compound & symmetry & system & functional & remark & result \\
\hline
Sn2Mo2Se3Te5 & Cm, monoclinic & at 8 GPa & vdW-DF2 & - & D(E) averaged from about 0.4 eV below to about 0.4 eV above EF 0.502 states/eV per atom \\
indium aluminum zinc oxide InAlZnO4 & R3m, rhombohedral & - & DFT-LDA & - & formation energy -2.30 eV per atom \\
Mg5ZnSe3Te3 & P3m1, trigonal & - & PET-MAD-S 1.6 (machine-learned potential) & - & elastic constant C44 10.75 GPa; Poisson's ratio (Hill) 0.347; longitudinal sound speed in the polycrystalline material 4.027 km/s; vt (polycrystal) 1.951 km/s; ΘD (elastic) 212.2 K \\
intermetallic Ti4TaCu5 & P4/mmm, tetragonal & - & DFT (PBEsol) & - & D(E) averaged from about 0.2 eV below to about 0.2 eV above EF 1.116 states/eV per atom \\
intermetallic Co2NiAl & Fm-3m, cubic & - & DFT (PBEsol) & - & a-axis lattice constant 5.584 angstrom; density 7.765 g/cm^3; nearest-neighbor distance averaged over all atoms 2.418 angstrom; shortest Co–X distance (X in the first shell) 2.418 angstrom; d_max from Co to its first coordination shell 2.418 angstrom \\
TaIn2O4 & Imma & - & r2SCAN meta-GGA & - & density 7.092 g/cm^3; nearest-neighbor distance averaged over all atoms 2.114 angstrom; a-axis lattice constant 6.132 angstrom; unit cell dimension b 7.634 angstrom; cell parameter along the c axis 9.496 angstrom; mean radius of the first coordination shell around the indium site 2.470 angstrom \\
intermetallic NiAuSn8 & C222, orthorhombic & - & r2SCAN meta-GGA & - & calculated Eg 0.00 eV \\
Al5N3As2 & C2, monoclinic & - & DFT (PBEsol) & - & vt (polycrystal) 4.176 km/s; ΘD (elastic) 571.1 K \\
wolframite indium tantalate & P2/c, monoclinic & - & HSE06@PBE & - & calculated Eg 5.46 eV \\
strontium metaborate & Cccm, orthorhombic & - & MACE-MPA-0 (machine-learned potential) & - & VRH shear modulus G 51.31 GPa; polycrystalline Young's modulus (Hill) 131.0 GPa; Poisson's ratio (Hill) 0.277; longitudinal sound speed in the polycrystalline material 6.708 km/s; vt (polycrystal) 3.727 km/s; ΘD (elastic) 553.6 K \\
magnesium zinc telluride Mg3Zn4Te7 & Cm, monoclinic & - & SevenNet-l3i5 (machine-learned potential) & - & average volume per atom 31.7 A^3/atom \\
HfZr2S3Se3 & R3 & -0.5% uniaxial strain along [11-20] & r²SCAN+D3(BJ) & - & a-axis lattice constant 6.425 angstrom; cell parameter along the c axis 18.07 angstrom; density 5.366 g/cm^3; nearest-neighbor distance averaged over all atoms 2.581 angstrom; shortest Se–X distance (X in the first shell) 2.661 angstrom; d_max from Se to its first coordination shell 2.691 angstrom \\
C6H8O4 & P1 & - & M06 & - & calculated smallest direct gap 5.822 eV \\
C7H8N4Te & P2_1, monoclinic & -3% biaxial strain in the (010) plane, other dimensions held & rVV10 & doubtful: the cell isn't fully relaxed & electron effective mass m* 3.82 m_0 \\
Ba4Zr3O10 & I4/mmm & at 8 GPa & r2SCAN meta-GGA & - & electron effective mass m* 0.52 m_0 \\
ordered Mo0.5W0.5Al3 & C2/m, monoclinic & - & DFT (PBEsol) & - & average distance from the Mo site to its 12 nearest neighbors 2.772 angstrom \\